CH2CHO* + O* → CHCHO* + OH* on Mo(321) / harmonic transition-state theory on r2SCAN+rVV10//rev-vdW-DF2 (remark: the same calculation in rev-vdW-DF2 missed its lab check on barriers) / common logarithm of the rate constant of the forward reaction in s⁻¹ per site, at 200 °C and unit coverages: -1.3 / common logarithm of the rate constant of the forward reaction in s⁻¹ per site, at 300 °C and unit coverages: 1.2 / common logarithm of the rate constant of the forward reaction in s⁻¹ per site, at 400 °C and unit coverages: 3.0 / log10 of the site-normalized backward rate constant in s⁻¹ at unit coverages, 300 °C: 3.5
CH2CH* + O* → CH2C* + OH* on Rh(211) / harmonic transition-state theory on r2SCAN+rVV10//rev-vdW-DF2 (remark: the same calculation in rev-vdW-DF2 missed its lab check on barriers; the slab's lower magnetic state isn't used) / common logarithm of the rate constant of the forward reaction in s⁻¹ per site, at 200 °C and unit coverages: 4.9 / common logarithm of the rate constant of the forward reaction in s⁻¹ per site, at 300 °C and unit coverages: 6.3 / common logarithm of the rate constant of the forward reaction in s⁻¹ per site, at 400 °C and unit coverages: 7.3 / log10 of the site-normalized backward rate constant in s⁻¹ at unit coverages, 300 °C: -0.2
the reaction CH3C(C)CH3* → CH3C(C)CH2* + H* on Al/Co-terminated CoAl(110) / harmonic transition-state theory on optB88-vdW//rev-vdW-DF2 (remark: the same calculation in rev-vdW-DF2 missed its lab check on barriers) / log10 k_fwd (s⁻¹) at 200 °C: 2.9 / log10 k_fwd (s⁻¹) at 300 °C: 4.6 / log10 k_fwd (s⁻¹) at 400 °C: 5.8 / log10 of the site-normalized backward rate constant in s⁻¹ at unit coverages, 300 °C: 4.2
the reaction SiBr2* → SiBr* + Br* on Si-terminated tetragonal WSi2(112) / harmonic transition-state theory on optB88-vdW//rev-vdW-DF2 (remark: the same calculation in rev-vdW-DF2 missed its lab check on barriers) / log10 k_fwd (s⁻¹) at 200 °C: 10.4 / log10 k_fwd (s⁻¹) at 300 °C: 10.7 / log10 k_fwd (s⁻¹) at 400 °C: 11.0 / log10 of the site-normalized backward rate constant in s⁻¹ at unit coverages, 300 °C: 8.1 / log10 of the probability of reaction per surface impingement from the gas at 300 °C: 0.0
CH3OH* → CH3O* + H* on the Si-terminated tetragonal MoSi2(112) surface / harmonic transition-state theory on r2SCAN+rVV10//rev-vdW-DF2 (remark: the same calculation in rev-vdW-DF2 missed its lab check on barriers) / log10 k_fwd (s⁻¹) at 200 °C: 9.4 / log10 k_fwd (s⁻¹) at 300 °C: 10.0 / log10 k_fwd (s⁻¹) at 400 °C: 10.4 / log10 of the site-normalized backward rate constant in s⁻¹ at unit coverages, 300 °C: -3.1 / log10 of the probability of reaction per surface impingement from the gas at 300 °C: -0.1
reaction hfac* + O* → CF3C(O)CC(CF3)O* + OH* on Ru(0001), hfac: hexafluoroacetylacetonate / harmonic transition-state theory on optB88-vdW//rev-vdW-DF2 (remark: the same calculation in rev-vdW-DF2 missed its lab check on barriers; a much lower path may exist) / common logarithm of the rate constant of the forward reaction in s⁻¹ per site, at 200 °C and unit coverages: -5.1 / common logarithm of the rate constant of the forward reaction in s⁻¹ per site, at 300 °C and unit coverages: -1.7 / common logarithm of the rate constant of the forward reaction in s⁻¹ per site, at 400 °C and unit coverages: 0.6 / log10 of the site-normalized backward rate constant in s⁻¹ at unit coverages, 300 °C: 3.8
the reaction HCl* → Cl* + H* on Al/Sc-terminated Al3Sc(111) precovered with 8.6 Cl per nm², 1.16 nm² cell / harmonic transition-state theory on optB88-vdW//rev-vdW-DF2 (remark: the same calculation in rev-vdW-DF2 missed its lab check on clean surfaces' barriers) / log10 k_fwd (s⁻¹) at 200 °C: 8.5 / log10 k_fwd (s⁻¹) at 300 °C: 9.0 / log10 k_fwd (s⁻¹) at 400 °C: 9.3 / log10 of the site-normalized backward rate constant in s⁻¹ at unit coverages, 300 °C: -1.4 / log10 of the probability of reaction per impinging gas molecule at 300 °C, provided the layer does not block it: -3.2
SiHCH3* ⟶ SiCH3* + H* at the Si-terminated (011) facet of IrSi (lattice constants b < a < c) / harmonic transition-state theory on rev-vdW-DF2 (remark: this method missed its lab check on barriers; the saddle has no imaginary mode on a rigid slab) / log10 k_fwd (s⁻¹) at 200 °C: 8.2 / log10 k_fwd (s⁻¹) at 300 °C: 8.9 / log10 k_fwd (s⁻¹) at 400 °C: 9.5 / log10 of the site-normalized backward rate constant in s⁻¹ at unit coverages, 300 °C: 8.3